First-principles data

ordered CdZr0.5Ti0.5O3 (space group R3) was studied in PBEsol, where its hole mass (harmonic mean over directions) equals 1.518 m_e, its shear modulus (Hill average) equals 40.63 GPa, its Young's modulus (Hill average) equals 111.6 GPa, its highest zone-centre vibration of the computed cell equals 675.0 cm⁻¹, its energy of mixing from CdZrO3 and CdTiO3 in the R32 structure equals -0.993 meV/atom and its Poisson's ratio (Hill average) equals 0.373.
A neutral S-on-W antisite in WMo3S7Se (space group P3m1) (48-atom cell, from the pure elements) was studied in SevenNet-0+D3(BJ) (machine-learned potential), where its formation energy equals 4.63 eV.
Within PBE+D3, tin antimonide (space group Pmna) (remark: doubtful: it includes the strain energy of another functional's geometry) is found to have a formation energy of 0.06 eV per atom.
Ca4SbAsSe (space group P3m1) was studied in PBE, where its electron effective mass equals 0.83 electron masses.